Compound & Space group & System & Functional & Theoretical widest gap near the Fermi level [eV] & Theoretical gap between filled and empty levels [eV] \\
\hline
ZrLi2Cs2Se4 & #21 & neutral V_Li (site 2 of 2), calculated in a cell of 36 atoms & hybrid DFT (HSE06) & 3.314 & 0.000 \\